compound; symmetry; functional; result
tetragonal CrRh₂; I4₁/amd; PET-OMat-S (machine-learned potential); "shear modulus (VRH average) 125.5 GPa; E_VRH 311.1 GPa; C11 315.0 GPa; C12 157.0 GPa; C13 137.0 GPa; C33 301.1 GPa"
tetragonal Au₂RhY; I4/mmm; PET-OMat-S (machine-learned potential); "shear modulus (VRH average) 48.51 GPa; E_VRH 129.5 GPa; C11 171.7 GPa; C12 124.7 GPa; C13 101.0 GPa; C33 182.4 GPa"
monoclinic Cd₄S₃Te; Cm; PET-OMAD-S+D3(BJ) (machine-learned potential); "shear modulus (VRH average) 11.35 GPa; E_VRH 31.95 GPa; highest zone-center phonon frequency of the computed cell 292.2 cm-1; Hill-averaged Poisson ratio 0.408; longitudinal sound velocity v_l (polycrystalline) 3.683 km s⁻¹; polycrystalline shear wave velocity 1.454 km s⁻¹"
HfNbVMoO6; R3; SevenNet-0 (machine-learned potential); "shear modulus (VRH average) 38.62 GPa; E_VRH 105.8 GPa; C11 188.6 GPa; C12 125.3 GPa; C13 108.2 GPa; C33 168.8 GPa"